Computed values

1. Na₃Cr₃GeO₈ (No. 10), -2% [010] uniaxial strain: DFT (PBEsol) magnetic moment 0.20 μB per atom
2. TiV₂NbO₈ (No. 65), biaxially strained by -1% in the (001) plane: DFT (PBEsol) magnetic moment 0.25 μB per atom
3. MnI₂, two-dimensional structure, in the MgI₂ lattice: DFT (PBEsol) magnetic moment 1.67 μB per atom
4. LiLa₃MnO₇ (No. 11): r2SCAN meta-GGA magnetic moment 0.00 μB per atom
5. SrCuFeO3 (P2/m): r2SCAN meta-GGA magnetic moment 0.50 μB per atom
6. ThMn₂ (No. 194), ferromagnetically ordered: DFT (PBEsol) magnetic moment 0.93 μB per atom
7. Co₁₁ZnO₁₆ (No. 115): PBE+U magnetic moment 0.11 μB per atom
8. Nb2V2AlB3 (P63/mmc): DFT (PBE) magnetic moment 0.00 μB per atom